First-principles data

monoclinic Ta2Nb4C3 (space group #12), C2/m order with 39% unlike pairs | DFT-r2SCAN (remark: doubtful: it includes the strain energy of another functional's geometry) | total energy with respect to the C2/m configuration with 50% unlike-atom pairs: 0.677 meV atom⁻¹
monoclinic Pt3S2Se4 (space group #12), C2/m order with 39% unlike pairs | PBE+D3(BJ) | total energy with respect to the C2/m configuration with 50% unlike-atom pairs: -3.139 meV atom⁻¹
Sc2InN3 (space group P-3m1) | LDA (VWN) (remark: doubtful: it includes the strain energy of another functional's geometry) | total energy with respect to the C2/m configuration with 50% unlike-atom pairs: -11.43 meV atom⁻¹